DFT results

ZrAu4 (space group I4/m) was studied in r²SCAN, where its intraband plasma frequency equals 3.72 eV, its rms electron group velocity at EF equals 5.70 ×10⁵ m/s, its λ × ρ0 equals 22.2 ×10⁻¹⁶ Ω m², its smallest principal plasma frequency equals 3.26 eV, its maximum plasma energy ħω_p equals 4.49 eV and its electrical resistivity times electron mean free path (ρ·λ) for transport along the best axis equals 15.5 ×10⁻¹⁶ Ω m².
Gd3AsSe2 (space group Immm) was studied in r²SCAN, where its net magnetization equals 0.0 Bohr magnetons per atom.
CuTi₆C₄ (space group Cmcm, orthorhombic) was studied in r²SCAN, where its reflectance (λ = 450 nm) equals 47 %, its reflectance (λ = 550 nm) equals 44 %, its reflectance (λ = 633 nm) equals 44 % and its reflectance (λ = 650 nm) equals 44 %.
Within r2SCAN with spin–orbit coupling, BiSrF₇ (space group P2₁/m, monoclinic) is found to have a spin-splitting energy ΔE (VB) of 0.00 meV, a valence-band spin-splitting constant of 0.00 eV Å, a conduction band spin-splitting energy of 0.00 meV and a k-linear conduction-band spin-splitting coefficient of 0.00 eV Å.
ordered BaTe₀.₇₅S₀.₂₅ (space group P2/c, monoclinic) was studied in r2SCAN with spin–orbit coupling, where its spin-splitting energy ΔE (VB) equals 0.00 meV, its valence-band spin-splitting constant equals 0.00 eV Å, its conduction band spin-splitting energy equals 0.00 meV and its k-linear conduction-band spin-splitting coefficient equals 0.00 eV Å.
Within r²SCAN, MnNi2Cu (space group P4/mmm) is found to have a net magnetization of 1.2 Bohr magnetons per atom.
Within r²SCAN, ScRh2PtB (space group P4/mmm) is found to have a heat of formation of -0.9 eV per atom.
Within r²SCAN, La2MgIr3Sn4 (space group P-4m2) is found to have a color coordinate L* of 72, an a* (CIELAB colour) of -1, a colour coordinate b* of 5 and a CIELAB chroma C* of 5.
AgCsSe₄ (space group P2₁2₁2₁, orthorhombic) was studied in r2SCAN+rVV10, where its electron density-of-states effective mass equals 2.4 m_e, its effective density of states in the conduction band at room temperature equals 9.1e+19 cm⁻³, its energy separation between the two lowest conduction bands equals 0.00 eV, its hole effective mass mh* equals 2.4 m_e, its valence-band density-of-states effective mass equals 3.8 m_e and its valence-band effective DOS at room temperature equals 1.9e+20 cm⁻³.
GaTi₃C (space group Cmcm, orthorhombic) was studied in r²SCAN, where its avg. Bader charge (Ti) equals 1.27 e, its avg. Bader charge (Ga) equals -1.63 e and its avg. Bader charge (C) equals -2.19 e.
Mn₃TeS₈ (space group R-3m, rhombohedral) was studied in r2SCAN+rVV10, where its Mn spin moment magnitude (with SOC) equals 3.13 Bohr magnetons and its total spin mag. moment incl. SO coupling equals 9.00 μB per formula unit.
Ga₂Ta₂Zr (space group P4/mbm, tetragonal) was studied in r²SCAN, where its Zr-4d N(EF) per eV per Zr atom equals 0.73, its Ta-5d N(EF) per eV per Ta atom equals 0.77, its Ga-4s N(EF) per eV per Ga atom equals 0.006 and its Ga-4p N(EF) per eV per Ga atom equals 0.10.
CoKCs₂F₆ (space group Immm, orthorhombic) was studied in r2SCAN+U, where its shear modulus μ equals 16.8 GPa, its Young's modulus equals 44.2 GPa, its ν equals 0.32, its density equals 4.35 g/cm^3, its bulk modulus equals 40.6 GPa and its universal anisotropy index (5G_V/GR + KV/KR − 6) equals 0.43.
Within r2SCAN+U, PuSrRb₂Br₆ (space group P2₁/c, monoclinic) is found to have a NN Pu–Br separation of 3.02 Å, a NN Sr–Br separation of 3.03 Å and a NN Rb–Br separation of 3.44 Å.
Ni₃BAs (space group C2/m, monoclinic) was studied in r²SCAN, where its bare conduction-electron plasma energy Ep equals 3.53 eV, its smallest principal value of unscreened ħω_p equals 3.10 eV, its lowest plasmon excitation energy equals 20.52 eV, its plasmonic figure of merit −ε′/ε″ at 633 nm equals 0.08, its absorptance averaged over the solar spectrum in the opaque limit equals 41 % and its T_vis of a 10 nm film equals 24 %.
Within r²SCAN, Zn₂₂Mn₃ (space group C2/m, monoclinic) is found to have a volume magnetization μ0M of 0.12 T and an electron spin polarisation at εF of -5 %.